{"formula": "strontium indium selenide SrIn₂Se₄", "sg": "Pnma", "xc": "r2SCAN+rVV10", "mass per unit volume [g/cm³]": 5.88, "ΔE vs. competing phases [meV/atom]": 22, "cohesive energy E_c [eV/atom]": 3.76}
{"formula": "Ag3SF", "sg": "P1", "xc": "r2SCAN+rVV10", "mass per unit volume [g/cm³]": 7.54, "cohesive energy E_c [eV/atom]": 3.26}
{"formula": "AlOF", "sg": "Pmn21", "xc": "DFT (r2SCAN)", "mass per unit volume [g/cm³]": 3.67, "ΔE vs. competing phases [meV/atom]": 90, "cohesive energy E_c [eV/atom]": 5.91}
{"formula": "tantalum vanadium carbide TaV₃C", "sg": "Pnma", "xc": "DFT (r2SCAN)", "mass per unit volume [g/cm³]": 9.47, "ΔE vs. competing phases [meV/atom]": 41, "cohesive energy E_c [eV/atom]": 6.29, "electronic density of states at the Fermi level N(E_F) [per eV per atom]": 0.55}
{"formula": "TlSe-type GaInTe₂", "xc": "r2SCAN+rVV10", "mass per unit volume [g/cm³]": 6.12, "ΔE vs. competing phases [meV/atom]": 79, "cohesive energy E_c [eV/atom]": 3.02, "electronic density of states at the Fermi level N(E_F) [per eV per atom]": 0.05}
{"formula": "Ni2RuPt", "sg": "P4/mmm", "xc": "DFT (r2SCAN)", "mass per unit volume [g/cm³]": 13.25, "ΔE vs. competing phases [meV/atom]": 130, "cohesive energy E_c [eV/atom]": 5.27, "electronic density of states at the Fermi level N(E_F) [per eV per atom]": 1.03}
{"formula": "Tc7CN2", "sg": "P-6m2", "xc": "DFT (r2SCAN)", "mass per unit volume [g/cm³]": 10.48, "ΔE vs. competing phases [meV/atom]": -4, "cohesive energy E_c [eV/atom]": 6.28, "electronic density of states at the Fermi level N(E_F) [per eV per atom]": 0.37}
{"formula": "barium indium ruthenium oxide Ba₃InRu₂O₉", "sg": "P6₃/mmc", "xc": "DFT (r2SCAN)", "mass per unit volume [g/cm³]": 6.84, "ΔE vs. competing phases [meV/atom]": -2, "cohesive energy E_c [eV/atom]": 5.26}
{"formula": "Sc₅SrAs₅S", "sg": "P4/mmm", "xc": "DFT (r2SCAN)", "mass per unit volume [g/cm³]": 4.58, "ΔE vs. competing phases [meV/atom]": 81, "cohesive energy E_c [eV/atom]": 4.93, "electronic density of states at the Fermi level N(E_F) [per eV per atom]": 0.08}
{"formula": "titanium platinum silicide TiPt₅Si", "sg": "P4/mmm", "xc": "DFT (r2SCAN)", "mass per unit volume [g/cm³]": 16.40, "ΔE vs. competing phases [meV/atom]": -29, "cohesive energy E_c [eV/atom]": 6.29, "electronic density of states at the Fermi level N(E_F) [per eV per atom]": 0.20}
{"formula": "HfCsAsSe", "sg": "P2₁/m", "xc": "DFT (r2SCAN)", "mass per unit volume [g/cm³]": 6.69, "ΔE vs. competing phases [meV/atom]": 86, "cohesive energy E_c [eV/atom]": 4.35}
{"formula": "barium thorium oxide Ba₄Th₃O₁₀", "sg": "Pbca", "xc": "DFT (r2SCAN)", "mass per unit volume [g/cm³]": 7.23, "ΔE vs. competing phases [meV/atom]": 17, "cohesive energy E_c [eV/atom]": 6.72}
{"formula": "indium tungsten oxide InWO₄", "sg": "P2/c", "xc": "r2SCAN+U", "mass per unit volume [g/cm³]": 8.39}
{"formula": "magnesium zinc hafnium oxide MgZnHfO₄", "sg": "P4₁22", "xc": "r2SCAN+rVV10", "mass per unit volume [g/cm³]": 6.85, "ΔE vs. competing phases [meV/atom]": 49, "cohesive energy E_c [eV/atom]": 6.03}
{"formula": "forsterite (Mg₂SiO₄)", "xc": "DFT (r2SCAN)", "mass per unit volume [g/cm³]": 3.23, "ΔE vs. competing phases [meV/atom]": -28, "cohesive energy E_c [eV/atom]": 5.86, "measured": "density = 3.2 g/cm³ (theoretical density)"}
{"formula": "cubic NiO", "xc": "r2SCAN+U", "mass per unit volume [g/cm³]": 6.78, "ΔE vs. competing phases [meV/atom]": -93, "measured": "density = 6.8 g/cm³ (crystallised)"}